DFT results

MS-B86bl predicts that AlO$_3$Pb in P$\bar{3}$1m, no. 162 (remark: doubtful: the gap is so narrow that the bands may be inverted) has a harmonic average of the effective mass of holes over crystal directions of 0.091 m0.
r2SCAN+D4 predicts that Al$_2$CuLiSe$_4$ in I$\bar{4}$, no. 82 has a harmonic average of the effective mass of holes over crystal directions of 0.839 m0.